Computed values

formula  system  functional  remark  quadrupole coupling C_Q of ¹⁷O [MHz]
amorphous 1:2:1 indium-gallium-zinc oxide  O atom (bonded to 1 In and 2 Ga at 1.80 to 2.11 Å), sample 3, generated by quenching, no defect introduced  r2SCAN with semicore states  such values missed their lab check; a learned potential made the glass  4.74